When the gas-phase insertion Ru(CH3)Cp(CO)2 + SiH2 → Ru(SiH2CH3)Cp(CO)2 is calculated with ωB97X-D3(BJ), the Ru–C interatomic distance for the bond that reacts in the first reactant is 2.12 Å, the BO_Mayer(Ru–C) of the reacting bond in reactant 1 is 0.94 and the net charge on the Ru atom in reactant 1 by Hirshfeld partitioning is 0.33 e.
When the reaction AlCpCl2* → AlCl2* + (Cp)* on Al-terminated RuAl(100) is calculated with harmonic transition-state theory on RPBE//rev-vdW-DF2 (remark: the saddle has no imaginary mode on a rigid slab; close to its periodic image, so may depend on the cell's size; the saddle is mainly another motion than the bond's breaking), the log10 of the rate constant of the forward reaction in s⁻¹ at 200 °C is 2.7, the log10 of the rate constant of the forward reaction in s⁻¹ at 300 °C is 4.3, the log10 of the rate constant of the forward reaction in s⁻¹ at 400 °C is 5.4, the log10 of the reverse rate coefficient in s⁻¹ per surface site at 300 °C, for unit coverages of the reacting species is 5.4 and the base-10 logarithm of the reactive sticking coefficient at 300 °C is -3.1.
We ran r²SCAN on an O atom (neighbours Ga at 1.83 Å (which has 4 O), Zn at 1.91 Å (4 O), Zn at 1.97 Å (4 O); 2.53 Å from the defect) at an O vacancy (charge 0; the missing O was bonded to 2 In and 2 Zn; nearest metals In at 1.6 Å, In at 1.9 Å, Zn at 2.4 Å, Zn at 3.1 Å and Ga at 3.6 Å) in low-density amorphous InGaZnO4 (5.53 g/cm³) (remark: not checked against measurements; a learned potential made the glass; with the core hole its sign may differ) and found that its initial-state chemical shift of the O 1s binding energy from its mean in the defect-free film is 0.10 eV and its O 1s binding energy shift in the initial-state approximation, relative to the same atom without the defect is 0.45 eV.
When the gas-phase dissociative electron attachment e⁻ + SiMeI3 → SiI3⁻ + CH3 is calculated with ωB97M-V//ωB97X-D3(BJ) (remark: not checked against measurements), the thermodynamic threshold (T = 0 K) is 0.35 eV.
When the vacancy-oxygen pair (v_N–O_N) in β-Si3N4 (P6_3/m) (0 charge state, at the N site coordinated by 3 Si (1.73 Å) and the one coordinated by 3 Si (1.73–1.74 Å)) is calculated with r²SCAN (remark: such values missed their lab check), the initial-state N 1s core-level shift (CLS) in binding energy vs. pristine bulk, mean over 2 atoms 2.4 Å from the defect centre is 0.08 eV, the initial-state N 1s core-level shift (CLS) in binding energy vs. pristine bulk, mean over 2 atoms 3.2 Å from the defect centre is 0.25 eV, the initial-state N 1s core-level shift (CLS) in binding energy vs. pristine bulk, mean over 2 atoms 3.5 Å from the defect centre is 0.02 eV, the initial-state N 1s core-level binding energy shift relative to the pristine crystal for an atom 3.6 Å from the defect center is 0.27 eV, the initial-state N 1s core-level shift (CLS) in binding energy vs. pristine bulk, mean over 2 atoms 4.0 Å from the defect centre is 0.05 eV and the initial-state N 1s ΔBE referenced to the defect-free host (1 atom, distance to defect center 4.2 Å, algebraic minimum over 2 nonequivalent sites at that distance) is -0.50 eV.
We ran transition-state theory on optB88-vdW//r²SCAN+rVV10 on tricarbonyl(trimethylenemethane)ruthenium adsorbed on a full inhibitor layer of benzotriazole (bound by benzotriazole + OH* → C6H4N3* + H2O; 2.1 per nm²) on amorphous SiO2 with 4.1 OH per nm² (1.45 nm² cell) (remark: not checked against measurements; one patch of a glass that a learned potential made; the slab has a lower form; with estimated vibrations) and found that its activation energy of non-dissociative desorption at 250 °C (Arrhenius) is 0.94 eV, its log10 of the molecular desorption rate constant in s⁻¹ at 150 °C is 6.3, its log10 of the molecular desorption rate constant in s⁻¹ at 250 °C is 8.5 and its log10 of the molecular desorption rate constant in s⁻¹ at 350 °C is 9.9.
We ran PBEsol on r²SCAN+rVV10 geometries on a freestanding ZrO2 membrane with (111) faces and 2 cation layers, derived from the polar oIII polymorph (Pca2_1) (polar axis along c, 4 H2O adsorbed on each surface and 1 H⁺ transferred from the positive to the negative surface per 46 Å² cell) (remark: not checked against measurements) and found that its surface energy per unit area (mean of both faces, relative to the crystal and free H2O at 0 K) is -0.4 J/m2, its relative energy (references: bulk monoclinic P21/c and free H2O, 0 K) is -232.4 meV per cation, its energy of the parent bulk crystal relative to the bulk monoclinic (P21/c) phase is 52.3 meV per cation and its ΔE_ads per cell for H2O on the clean film (negative for exothermic adsorption) is -8.964 eV.
When a silicon interstitial (Si_i) in YSi (Cmcm) is calculated with r²SCAN, the point-defect relaxation volume from a 192-site supercell calculation is 20.6 Å³, the distance from the point-defect atom to the closest silicon atom is 2.37 Å and the QTAIM charge of the Si defect atom is -1.13 e.